Computed values

crystal; space group; system; theory; remark; result
O2 Si1; I4̄2d; [110] axis strained uniaxially by +1%; non-SCC DFTB (tight binding); -; "strain-induced change in total energy 0.213 meV per atom; σ_uniaxial (tensile > 0) 0.486 GPa"
Nb5In; P4/mmm; -; PET-MAD-S 1.6 (machine-learned potential); without LO-TO splitting; highest Γ-point phonon frequency 203 1/cm
B1 In3 N3 P1; P3m1; -1% (112̄0) biaxial strain; MACE-MPA-0 (machine-learned potential); -; "strain-induced change in total energy 1.617 meV per atom; average of the two in-plane principal stresses (tension taken as positive) -1.685 GPa"
HgZnSi2Bi4; I-4; -; r2SCAN meta-GGA; -; mean atomic volume 32 Å^3/atom